Simulation summary

Calculations on Si-site V at the 30° C-core Shockley partial in CSi (F-43m, no. 216) (Burgers vector 1/6⟨112⟩, line along ⟨110⟩, glide plane (111), core structure: glide set, with its core atoms paired along the line, one defect per 12.3 Å of line) with r²SCAN (remark: not checked against measurements) yield a (+1/0) transition level above the bulk valence band maximum for the defect at the dislocation core of 0.72 eV and a (+1/0) transition level above the bulk valence band maximum for the defect in bulk material of 1.07 eV.